Computed values

The recoil ejection of Ti from the surface of initially bare TiN(100), then modified (N replaced by O: 8.4 per nm²) (kick along the outward normal to the Ti atom, which has 2 Ti-N and 3 Ti-O bonds to the surface and lies 0.36 Å below the highest atom, 0.71 nm² cell at 0 K) was studied in r2SCAN+rVV10 on r2SCAN geometries (remark: not checked against measurements; the free atom's calculated spin isn't the real one's), where its frozen-atom removal energy (to take neutral Ti far away with every atom frozen) equals 7.26 eV.

The recoil ejection of OH from the surface of α-cristobalite SiO2(101) with 4.9 single silanols per nm² (kick along the outward normal to the group OH as a whole, which has 1 O-Si bond to the surface and whose O lies 0.18 Å below the highest atom, 1.63 nm² cell at 0 K) was studied in r2SCAN (remark: not checked against measurements), where its frozen-atom removal energy (to take neutral OH far away with every atom frozen) equals 6.15 eV.